Calculated properties

Q: What does r2SCAN+rVV10 give for alpha-tin monoxide?
A: The theoretical density is 6.52 g/cc, the decomposition energy (negative if stable) is 39 meV/atom, the E_coh is 4.58 eV atom⁻¹ and the density of states at the Fermi level is 0.02 per eV per atom.
Experiment gives it a density of 6.446 g/cm³ (tetragonal, 273 K) and a cohesive energy of 837.1 kJ/mol (standard enthalpy of atomisation at 298 K).

Task: estimate the DFT-r2SCAN result for Ti3Ge3Sb2S (P21/m).
Answer: theoretical density 6.57 g/cc, decomposition energy (negative if stable) 74 meV/atom, E_coh 4.34 eV atom⁻¹ and density of states at the Fermi level 0.35 per eV per atom

Q: What does r2SCAN+rVV10 give for CuAl5Se8 (copper aluminum selenide) (F-43m)?
A: The theoretical density is 4.75 g/cc, the decomposition energy (negative if stable) is 13 meV/atom and the E_coh is 4.09 eV atom⁻¹.

Q: What does DFT-r2SCAN give for Na5GdO4 (sodium gadolinium oxide) (Pmmn)?
A: The theoretical density is 3.45 g/cc, the decomposition energy (negative if stable) is 73 meV/atom and the E_coh is 4.00 eV atom⁻¹.

Task: estimate the r2SCAN+rVV10 result for CsSrAl5Ge (cesium strontium aluminum germanide) (P4/nmm).
Answer: theoretical density 3.61 g/cc, decomposition energy (negative if stable) 9 meV/atom, E_coh 3.44 eV atom⁻¹ and density of states at the Fermi level 0.25 per eV per atom

Q: What does DFT-PBEsol give for TmRhSb (thulium rhodium antimonide) (Pnma)?
A: The theoretical density is 10.87 g/cc and the density of states at the Fermi level is 0.46 per eV per atom.

Q: What does r2SCAN+rVV10 give for CuTcO4 (P-43m)?
A: The theoretical density is 4.93 g/cc and the E_coh is 4.97 eV atom⁻¹.

Task: estimate the r2SCAN+rVV10 result for Rb5TeCl3 (P4/mmm).
Answer: theoretical density 3.37 g/cc and E_coh 3.05 eV atom⁻¹